{"formula": "H-passivated GaN(0001) (2×2) surface with N adatoms", "case": "reaction Zn(C2H5)2(g) + H* → ZnC2H5* + C2H6(g) (exchange with a surface group; the molecule's C atom bonds to the surface group's H atom, and the rest of the molecule stays on the surface) at a surface N adatom, surface cell area 1.05 nm²", "xc": "ωB97M-V//r²SCAN+rVV10", "remark": "not checked against measurements", "adsorption energy before reaction (negative if bound) [eV]": -0.74, "reaction energy (from the separated reactants to the separated products) [eV]": -0.89, "reaction energy (from the separated reactants to the adsorbed products, before desorption) [eV]": -1.24, "desorption energy of the gaseous product [eV]": 0.35}
{"formula": "layered hexagonal AlN co-doped with 25 cat% Ca and 25 cat% Sn, held flat", "case": "zero stress, one Al24Ca12Sn12N48 special quasirandom structure (SQS)", "xc": "DFT-LDA", "remark": "not checked against measurements", "lattice constant a [Å]": 3.545, "lattice constant c [Å]": 4.470}
{"formula": "Cu3Al", "sg": "Pmmn, #59", "case": "freestanding 1.47 nm thick membrane with (100) surface orientation, made, with a the shorter of a and b, 7 atomic layers, 300 K, current flowing along [010]", "xc": "DFT (r2SCAN)", "remark": "not checked against measurements", "ballistic conductance per width [G₀/nm]": 17.1, "ballistic conductance per cross-sectional area [×10¹⁵ S/m²]": 0.904, "ratio to the bulk's ballistic conductance per area": 0.960, "ratio to the bulk's conductivity (at the same constant relaxation time)": 0.854}
{"formula": "the aqueous cleavage of the Ge-O bond of Ge(OH)F2-OSiH3 (a cluster model of SiGe's oxide) by water", "case": "3 further explicit waters, in pure water, associative path", "xc": "PBE0-D3(BJ)/SMD//B3LYP-D4", "remark": "this method missed its lab check", "Gibbs energy of the fifth transition state relative to the separated reactants (Ge-O breaks, 25 °C) [kJ/mol]": 19.8, "Gibbs energy of the product complex relative to the separated reactants (25 °C) [kJ/mol]": -1.8}
{"formula": "c-indium oxide", "case": "nitrogen-for-oxygen substitution, q = +3, 2 unpaired spins, N relaxed off-site", "xc": "r²SCAN + T-matrix", "remark": "not checked against measurements; the defect's scattering is probably a little low; a charged defect's resonance can depend on the cell's size; leaves out scattering by the defect's spin or reorientation; rough, as an atom is too loosely held to be harmonic", "lowest resonant phonon-scattering frequency (sharp or broad, from the scattering phase shifts) [THz]": 1.6}
{"formula": "α-alumina", "sg": "R-3c, #167", "case": "magnesium–magnesium complex (Mg_Al–Mg_Al), charge +1, spin 3/2, about C1 symmetry, nucleus: O with 3 Al at 1.86 to 2.19 Å and 1 Mg at 1.97 Å, 2.95 Å from the atom with the most spin", "xc": "DD-PBE0 on HSE06 geometries", "remark": "the ground state is unsure", "isotropic ¹⁷O hyperfine coupling a [MHz]": -15.6, "axial ¹⁷O hyperfine coupling b (A∥ = a + 2b) [MHz]": -38.7, "quadrupole coupling eQVzz/h of ¹⁷O [MHz]": -13.6, "net spin on the atom (in its Voronoi cell) [electrons]": 0.741}
{"formula": "deposition of solid Mo from one MoF6(g) and 3/2 Si2H6(g), releasing 3 SiF2(g) and 9/2 H2(g)", "xc": "CCSD(T) with measured sublimation enthalpies", "reaction enthalpy at 298 K [eV]": -4.55}
{"formula": "amorphous ZrF4", "case": "reaction Zr(acac)2* + F* + Hacac(g) → Zr(acac)3* + HF(g) at a top Zr atom (originally bonded to 6 F), surface unit cell of 1.39 nm²", "xc": "ωB97M-V//r²SCAN+rVV10", "remark": "not checked against measurements; a state may be metastable; crowded by its periodic images; one site of one small amorphous model", "reaction energy of the ligand's uptake [eV]": 0.60}
{"formula": "polar Pca2_1 Hf0.5Zr0.5O2(001) slab between the Ta faces of two TaC(111) electrodes shorted together", "case": "8 cation planes thick, ordered alloy, rock-salt TaC strained to fit the film, abrupt single-domain model, polarization counted from cubic fluorite, polarized from bottom to top, with one O moved from the film's outermost layer into the electrode at the bottom interface, one per 79 Å², neutral cell, planes counted from the interface that the polarization points away from", "xc": "r²SCAN+rVV10", "remark": "not checked against measurements", "defect-induced band shift relative to the Fermi level in cation plane 1 [eV]": 0.26, "defect-induced band shift relative to the Fermi level in cation plane 2 [eV]": 0.18, "defect-induced band shift relative to the Fermi level in cation plane 3 [eV]": 0.18, "defect-induced band shift relative to the Fermi level in cation plane 4 [eV]": 0.14, "defect-induced band shift relative to the Fermi level in cation plane 5 [eV]": 0.11, "defect-induced band shift relative to the Fermi level in cation plane 6 [eV]": 0.08}
{"formula": "TaBr adsorbed on Al-terminated Al3Ta(110) with 6.5 × 10¹⁴ atoms/cm² of predeposited Al", "case": "1.4 nm² surface supercell", "xc": "RPBE//rev-vdW-DF2", "remark": "the same calculation in rev-vdW-DF2 missed its lab check on clean surfaces", "formation energy (against Ta(s), HBr(g) and H2(g)) [eV]": -0.60, "change in adsorption energy from the clean surface (positive if weaker) [eV]": -0.36}
{"formula": "SiO2(10-10) (α-quartz) hydroxylated with 7.6 vicinal silanols per nm²", "case": "Cl atom (bonded to B; accepting an H bond from O; one of 3 alike) of intact adsorbed BCl3, areal coverage of 0.76 per square nanometer", "xc": "HSE06 ΔSCF on r²SCAN+rVV10 geometries", "remark": "its lab check passed, but had no case like this", "core-level Cl 2p3/2 binding energy (from the vacuum level of the adsorbate-free surface, calibrated to one measured line) [eV]": 205.00}
{"formula": "uncovered (0001) face of ruthenium", "case": "band of the Ta-N stretch of N bonded to two C and Ta (2 modes per cell) at the reacting site after the step Ta(NMe2)5 → Ta(NMe2)4* + NMe2*, 1.0 nm² supercell", "xc": "rev-vdW-DF2", "remark": "not checked against measurements; the product may have lower forms", "infrared intensity (per cell, field normal to the surface) [km/mol]": 6.3}
{"formula": "O3 on clean RuO2(110)", "case": "molecular adsorbate, areal density 0.85 nm⁻²", "xc": "r²SCAN+rVV10", "remark": "the slab's magnetism is unchecked; the slab's magnetism is probably much exaggerated; at best metastable, as a reacted form is lower in r2SCAN+rVV10", "net Bader charge on the adsorbate [e]": -0.69, "work function change on adsorption [eV]": 0.51, "magnitude of the adsorbate's Hirshfeld spin moment [μB]": 0.24}
{"formula": "amorphous sp²-bonded BN", "case": "reaction B-N + H2S → B-SH + H-N of one molecule with one B-N bond, at one 1.42 Å bond picked as typical, with the attacked B bonded to 3 N, and the leaving N to 3 B at angles of 102° and 115° to the bond", "xc": "r²SCAN+rVV10", "remark": "barely checked against measurements; the glass is a bond-switching model; probably about 0.2 eV too low, to judge by coupled cluster on molecules; the attacked bond doesn't fully break", "transition-state energy (relative to the free gas and the empty glass) [eV]": 1.82, "activation barrier (from the molecule's lowest state beside the bond) [eV]": 1.79}
{"formula": "NH2NH adsorbed on Rh(111) precovered with 1.9 (MeCp) per nm²", "case": "1.57 nm² cell", "xc": "optB88-vdW//rev-vdW-DF2", "remark": "the same calculation in rev-vdW-DF2 missed its lab check on clean surfaces", "formation energy (against NH3(g) and H2(g)) [eV]": 0.82}
{"formula": "the aqueous oxidation of the Si-C bond of Si(OH)2F-CH3 (a cluster model of a low-k organosilicate) by peracetic acid", "case": "3 further explicit waters, etchant at 1 mol/L, multistep oxidation", "xc": "ωB97M-V/SMD//B3LYP-D4", "remark": "this method missed its lab check; the change with temperature is unreliable; B3LYP-D4 and ωB97M-V disagree, so the saddle may be misplaced; probably too high, as this functional overestimates saddles with a long O-O bond", "Gibbs energy barrier at 80 °C (largest rise from the reactants or any minimum reached first) [kJ/mol]": 163.8, "log10 of the Eyring rate per bond in s⁻¹ (80 °C, 1 mol/L of etchant)": -11.4}
{"formula": "a-MgAl2O4", "case": "one H2 molecule, lowest-energy site in one cell, centered 2.37 Å from the nearest atom of the pristine glass, shortest contact H–O 2.31 Å", "xc": "r²SCAN+rVV10", "remark": "not checked against measurements; a learned potential made the glass", "solution energy (from the free gas, negative if bound) [eV]": 0.29, "zero-point correction to the solution energy [eV]": 0.16}
{"formula": "monoclinic gallium oxide", "case": "vacancy–sulfur complex (Va_O–S_O), O sites: CN = 3 to Ga, d_avg = 1.91 Å, and CN = 3 to Ga, d_avg = 1.91 Å, M = 1 μB (q = +1), 0 μB (q = 0), metastable at q = 0", "xc": "HISS", "remark": "one charge is never the lowest (negative U)", "mass-weighted displacement ΔQ between the charge states (+1/0) [amu^½ Å]": 6.29, "largest displacement of an atom between the charge states (+1/0) [Å]": 0.67}
{"formula": "amorphous InGaZnO4 cooled from the melt at 270 K/ps", "case": "O atom (bonded to 1 In and 2 Ga; 2.89 Å from the defect) at an O vacancy (charge +2; the missing O was bonded to 1 In and 2 Ga; nearest metals Ga at 2.0 Å, In at 2.1 Å, In at 2.8 Å, Ga at 3.0 Å and Ga at 3.1 Å)", "xc": "DFT (r2SCAN)", "remark": "such values missed their lab check; a learned potential made the glass", "quadrupole coupling C_Q of ¹⁷O [MHz]": 4.84, "field-gradient asymmetry η": 0.73}
{"formula": "NbAl3", "sg": "I4/mmm", "case": "Zn on Nb's site", "xc": "PBEsol on r²SCAN geometries", "remark": "not checked against measurements", "solution energy (against bulk Zn and bulk Nb) [eV]": 2.88}
{"formula": "amorphous In-Ga-Zn oxide (In:Ga:Zn = 1:3:6)", "case": "Zn atom (bonded to 4 O at 1.93 to 2.02 Å), defect-free, quenched sample 8", "xc": "r²SCAN with semicore states", "remark": "such values missed their lab check; a learned potential made the glass", "quadrupole coupling C_Q of ⁶⁷Zn [MHz]": 14.9}
{"formula": "layered hexagonal GaN co-doped with 25 cat% Zn and 8.33 cat% W, held flat", "case": "zero stress, one Ga32Zn12W4N48 special quasirandom structure (SQS)", "xc": "HSE06 on r²SCAN+rVV10 geometries", "remark": "not checked against measurements", "highest filled level relative to the wurtzite phase's (aligned at the anions) [eV]": 0.25, "lowest empty level relative to the wurtzite phase's (aligned at the anions) [eV]": -0.45}
{"formula": "the reaction Hf(cyclo[CCHCHCHCH])Cl3* → HfCl3* + cyclo[CCHCHCHCH]* on Si-terminated HfSi(210) (axes b < c < a)", "xc": "harmonic transition-state theory on rev-vdW-DF2", "remark": "this method missed its lab check on barriers; an adsorbate's ring lies on the surface, and has nearly left its metal; the saddle has no imaginary mode on a rigid slab", "log10 of the forward rate constant in s⁻¹ (200 °C)": 9.3, "log10 of the forward rate constant in s⁻¹ (300 °C)": 9.9, "log10 of the forward rate constant in s⁻¹ (400 °C)": 10.3}
{"formula": "isolated Ca atom on defective free-standing ML GaS (one V_S, upper face)", "xc": "RPBE on r²SCAN+rVV10 geometries", "remark": "the same calculation in r2SCAN+rVV10 missed its lab check", "energy relative to the free atom (at the transition state for passing through) [eV]": 0.11, "energy relative to an adatom on the pristine sheet (at the transition state for passing through) [eV]": 1.22}
{"formula": "the aqueous oxidation of the In-As bond of In(OH)2(H2O)-AsH2 (a cluster model of InAs) by H2O2", "case": "no further explicit waters, etchant at 1 mol/L, multistep oxidation", "xc": "LC-ωPBE-D3(BJ)/SMD//B3LYP-D4", "remark": "this method missed its lab check; B3LYP-D4 and ωB97M-V disagree, so the saddle may be misplaced; the metal has fewer neighbors than in many solids, so may react far more easily than its film; the metal may hold too few waters; ωB97M-V's barriers on metals are below measured ones", "Gibbs energy barrier at 25 °C (largest rise from the reactants or any minimum reached first) [kJ/mol]": 145.7, "log10 of the Eyring rate per bond in s⁻¹ (25 °C, 1 mol/L of etchant)": -12.7}
{"formula": "rutile tin dioxide", "sg": "P42/mnm, #136", "case": "nitrogen–nitrogen complex (N_O–N_O), charge 0, spin 1, about C2h symmetry, nucleus: Sn with 6 O at 2.04 to 2.07 Å, 4.71 Å from the atom with the most spin, mean of 2 alike", "xc": "hybrid DFT (HSE06)", "remark": "the isotropic part lacks core polarization", "principal ¹¹⁹Sn hyperfine value (smallest in size) [MHz]": 11.3, "principal ¹¹⁹Sn hyperfine value (middle in size) [MHz]": 11.3, "principal ¹¹⁹Sn hyperfine value (largest in size) [MHz]": 12.2}
{"formula": "Ga-Zn-O in the amorphous phase (Ga:Zn at. ratio 5:1)", "case": "O atom (bonded to 3 Ga at 1.81 to 1.88 Å) (the lower in coupling of 2 such), defect-free, melt-quenched sample 5", "xc": "LAK on r²SCAN geometries", "remark": "such values missed their lab check; a learned potential made the glass", "quadrupole coupling C_Q of ¹⁷O [MHz]": 4.43}
{"formula": "the gas-phase abstraction RhH(PF3)4 + Cl → Rh(PF3)4 + HCl", "xc": "ωB97M-V//ωB97X-D3(BJ)", "remark": "this method missed its lab check on transition metals' reaction enthalpies", "reaction enthalpy at 298 K [kJ/mol]": -112.7, "Gibbs energy of reaction at 100 °C and 1 bar [kJ/mol]": -127.8, "Gibbs energy of reaction at 200 °C and 1 bar [kJ/mol]": -131.7, "Gibbs energy of reaction at 300 °C and 1 bar [kJ/mol]": -135.5, "Gibbs energy of reaction at 400 °C and 1 bar [kJ/mol]": -139.2}
{"formula": "titanium diboride", "sg": "P6/mmm, #191", "case": "hafnium diffusion by exchange with a vacancy, replacing titanium, with a titanium-site vacancy as its partner", "xc": "optB86b-vdW on r²SCAN geometries", "remark": "not checked against measurements; may not be converged with the cell's size", "solute-vacancy binding energy (positive if they attract) [eV]": 0.04}
{"formula": "trinickel silicide", "sg": "Pm-3m, #221", "case": "titanium diffusion by exchange with a vacancy, replacing nickel, with a nickel-site vacancy as its partner", "xc": "DFT (r2SCAN)", "remark": "this method missed its lab check; an upper bound", "activation energy of diffusion at a fixed vacancy concentration [eV]": 0.98}
{"formula": "H3O⁺-assisted cleavage of the Sn–O bond by HF in water for the SnF3-OSn(OH)3 cluster model of SnO2", "case": "with 3 extra waters treated explicitly, 1 mol L⁻¹ preassembled etchant, metal first coordinates the incoming group", "xc": "LC-ωPBE-D3(BJ)/SMD//B3LYP-D4", "remark": "this method missed its lab check; a structure keeps a stray imaginary mode; includes the metal's uptake of water; the metal may hold too few waters; forms with a further bridge, which can be much lower, were left out", "Gibbs energy of the product complex relative to the separated reactants (25 °C) [kJ/mol]": -172.9}
{"formula": "single Zr atom on freestanding 1T-TiS2 monolayer with one S vacancy in the top S layer", "xc": "rev-vdW-DF2 on r²SCAN+rVV10 geometries", "remark": "the same calculation in r2SCAN+rVV10 missed its lab check; the atom pulls one of the sheet's from its place; a lower state that displaces an atom of the sheet isn't counted", "binding energy (at its deepest site, against the free atom, positive if bound) [eV]": 6.62, "energy relative to an adatom on the pristine sheet (at its deepest site) [eV]": 0.28}